Calculated properties

When MnCo2Ge (No. 225) ((001)-plane biaxial strain: +3%, cell clamped out of plane) is calculated with DFT-HSE06 (remark: doubtful), the strain-induced change in total energy is 2.468 meV per atom and the direction-averaged in-plane stress σ_ip (positive for tension) is 2.730 GPa.
When Tl2GeClBr3 (No. 71) is calculated with DFT-HSE06, the calculated electronic band gap is 1.58 eV.
We ran DFT-HSE06 on stannite-type Cu2HgGeS4 ((110) plane strained biaxially by -2%) and found that its calculated electronic band gap is 1.15 eV. When unstrained Cu2HgGeS4 (high-temperature orthorhombic, Pmn21) is measured, the band gap is 1.6 eV.
We ran SOGGA on Ti2Nb3Ru5 (P4/mmm) (at 10 GPa) and found that its D(E) averaged from about 0.2 eV below to about 0.2 eV above E_F is 0.859 states/eV per atom.
We ran DFT-HSE06 on Ti3Si (No. 225) and found that its D(E) averaged from about 0.2 eV below to about 0.2 eV above E_F is 0.321 states/eV per atom, its spin polarization ratio near the Fermi energy is -28.30 %, its shear modulus (VRH average) is 59.70 GPa, its Young's modulus E in the Hill approximation is 156.8 GPa, its elastic constant C11 is 185.3 GPa and its elastic constant C12 is 117.3 GPa.
We ran DFT-r2SCAN on Ni4In3Sn3 (No. 156) and found that its E_f is -0.15 eV/atom.
When TiCo2CuAlGa (No. 25) (ordered Pmm2 structure with 50% unlike-atom pairs) is calculated with DFT-r2SCAN, the E_f is -0.30 eV/atom.
When perovskite MnTiO3 is calculated with GW (G0W0 from HSE06) (remark: not the ground state), the calculated electronic band gap is 3.03 eV.